First-principles data

- defect complex of an oxygen vacancy and an added hydrogen atom near the a-Al2O3/a-SiO2 heterointerface, 5.2 angstroms inside the Al2O3 (amorphous) from interface 1: r²SCAN (remark: one site in one model; includes a wider rearrangement of the stack; the carrier is trapped on other atoms nearby; its depth differs with its charge; not checked against measurements) energy required to remove the H atom to a free neutral atom at fixed defect charge +1 3.63 eV
- •As≡Ga3 dangling bond with an added H, near the interface of HfO2 on GaAs(110), 1.1 Å into GaAs from interface 2, the lower-side (110) GaAs–HfO2 interface: HSE06 (remark: one site in one model; a lower structure may be missing; not checked against measurements) energy required to remove the H atom to a free neutral atom at fixed defect charge 0 3.00 eV, E_b vs. free H atom (E_F = E_V of GaAs, positive when bound) 3.00 eV, H binding energy E_b (free-atom reference, positive if bound, E_F at GaAs midgap) 2.50 eV, H binding energy E_b (free-atom reference, positive if bound, E_F at the GaAs CBM) 1.87 eV
- C on Si's site with added H near the interface of nitrided SiO2 on the polar faces of 4H-SiC, 5.8 Å from interface 1 into the 4H-SiC, Si-face (0001) 4H-SiC in contact with nitrided SiO2: HISS (remark: one site in one model; not checked against measurements) energy required to remove the H atom to a free neutral atom at fixed defect charge +1 3.66 eV, energy required to remove the H atom to a free neutral atom at fixed defect charge 0 2.21 eV, energy required to remove the H atom to a free neutral atom at fixed defect charge -1 2.85 eV, H binding energy E_b (vs. free atom, positive = bound, E_F at the 4H-SiC VBM) 3.66 eV, H binding energy relative to the gas-phase atom (positive when bound, E_F midway between the VBM and CBM of 4H-SiC) 2.21 eV, hydrogen binding energy referenced to the isolated atom in the n-type limit (Fermi energy at the CBM of 4H-SiC, positive if favorable) 2.74 eV
- Ga-site Ge with added H close to the a-HfO2/a-InGaZnO4 interface, 2.9 angstroms inside the InGaZnO4 (amorphous) from interface 1: HISS (remark: one site in one model; includes a wider rearrangement of the stack; not checked against measurements) energy required to remove the H atom to a free neutral atom at fixed defect charge +1 2.04 eV, binding energy of H relative to a free H atom (positive if bound), Fermi level at the CBM of amorphous InGaZnO4 2.56 eV
- O-site C with added H close to the a-Al2O3/a-InGaZn4O7 interface, 6.6 angstroms inside the InGaZn4O7 (amorphous) from interface 1: HISS (remark: one site in one model; includes a wider rearrangement of the stack; the passivant doesn't stay bonded at the defect; not checked against measurements) energy required to remove the H atom to a free neutral atom at fixed defect charge +2 1.71 eV, energy required to remove the H atom to a free neutral atom at fixed defect charge +1 3.11 eV, energy required to remove the H atom to a free neutral atom at fixed defect charge 0 2.90 eV, energy required to remove the H atom to a free neutral atom at fixed defect charge -1 3.93 eV
- an O dangling bond (backed by one Si) with added H near the interface of amorphous SiO2 on monolayer MoS2, 2.4 Å into the amorphous SiO2 from interface 2: HSE06+D3(BJ) (remark: one site in one model; a lower structure may be missing; this method missed its lab check) energy required to remove the H atom to a free neutral atom at fixed defect charge 0 5.48 eV, binding energy of H relative to the free atom (positive = bound), Fermi energy at the valence band edge of monolayer MoS2 5.48 eV, E_b relative to an isolated H atom (positive if bound), E_F at midgap of monolayer MoS2 4.99 eV, energy to remove the bound H as a free atom, with E_F at the CBM of monolayer MoS2 3.93 eV
- (V_S + H) near the interface of monolayer MoS2 with an overlying amorphous HfO2 film, 1.5 Å inside the MoS2 monolayer, measured from interface 1: r2SCAN+rVV10 (remark: one site in one model; not checked against measurements) energy required to remove the H atom to a free neutral atom at fixed defect charge -2 2.59 eV
- O-site C with added H close to the a-Al2O3/a-In3GaZn2O8 interface, 0.3 angstroms inside the Al2O3 (amorphous) from interface 1: HISS (remark: one site in one model; includes a wider rearrangement of the stack; its depth differs with its charge; not checked against measurements) energy required to remove the H atom to a free neutral atom at fixed defect charge +3 4.53 eV, energy required to remove the H atom to a free neutral atom at fixed defect charge +1 4.04 eV
- defect complex of an oxygen vacancy and an added hydrogen atom near the a-Hf0.5Zr0.5O2/a-SiO2 heterointerface, 1.2 angstroms inside the Hf0.5Zr0.5O2 (amorphous) from interface 1: HISS (remark: one site in one model; a nearby site is lower; a lower state of another sort isn't counted; a lower structure may be missing; the passivant doesn't stay bonded at the defect; includes a wider rearrangement of the stack; not checked against measurements) binding energy with respect to atomic H (positive = exothermic binding) at E_F = E_V of amorphous Hf0.5Zr0.5O2 6.40 eV, E_bind of H (isolated-atom reference, positive = stable against loss of the atom), E_F at mid-gap of amorphous Hf0.5Zr0.5O2 3.35 eV
- a Si vacancy with added H near the interface of pseudomorphic Si0.75Ge0.25 on Si(001), 3.4 Å into the Si from interface 1: HSE06 (remark: one site in one model; not checked against measurements) energy required to remove the H atom to a free neutral atom at fixed defect charge +1 3.08 eV, energy required to remove the H atom to a free neutral atom at fixed defect charge -1 3.00 eV, energy required to remove the H atom to a free neutral atom at fixed defect charge -2 2.66 eV, H binding energy E_b (free-atom reference, positive if bound, E_F at the Si0.75Ge0.25 CBM) 2.70 eV
- C on Ga's site with added H near the interface of Al2O3 on GaN(0001), 5.9 Å deep in GaN, interface 1, Ga-face (0001) GaN/Al2O3: r²SCAN (remark: one site in one model; not checked against measurements) energy required to remove the H atom to a free neutral atom at fixed defect charge 0 3.44 eV, H binding energy E_b (free-atom reference, positive if bound, E_F at the GaN CBM) 3.25 eV
- (V_O + H) near the interface of monolayer WS2 with an overlying amorphous HfO2 film, 1.1 angstroms inside the HfO2 (amorphous) from interface 1: HISS (remark: one site in one model; the defect moves or rebonds away from this site; a lower structure may be missing; the passivant doesn't stay bonded at the defect; not checked against measurements) energy required to remove the H atom to a free neutral atom at fixed defect charge +2 0.28 eV